{"formula": "SrMgS2O8", "sg": "R-3, No. 148", "case": "valence-band holes", "xc": "r2SCAN + SOC", "remark": "The holes are so heavy that they may hop rather than move in bands, which the calculation assumes", "Seebeck coefficient at 900 K (doping 1e+18 per cm³) [μV/K]": 926, "Seebeck coefficient at 900 K (doping 1e+19 per cm³) [μV/K]": 728, "Seebeck coefficient at 900 K (doping 1e+20 per cm³) [μV/K]": 529, "Seebeck coefficient at 900 K (doping 1e+21 per cm³) [μV/K]": 331}